DFT results

Calculations on the recoil ejection of H from the surface of Si(111):H (1 H per top Si) + 5.2 HCl/nm² (1.15 nm² slab at 0 K, H launched along the outward normal from 2.27 Å below the top atom, 1 bond to substrate Si) with r²SCAN (remark: Bader's method divides the host's own bonds unreliably) yield an avg. Bader charge (bonded Si neighbors, pre-kick) of 1.49 e.
Calculations on the recoil ejection of OH from the surface of Si0.5Ge0.5(100)-(2×1), with one H on each dimer atom, then modified (added O: 19.6 per nm²) (kick along the outward normal to the group OH as a whole, which has 1 O-Si bond to the surface and whose O lies 1.43 Å below the highest atom, 1.22 nm² cell at 0 K) with r²SCAN (remark: Bader's method divides the host's own bonds unreliably) yield an avg. Bader charge (bonded Si neighbors, pre-kick) of 3.22 e.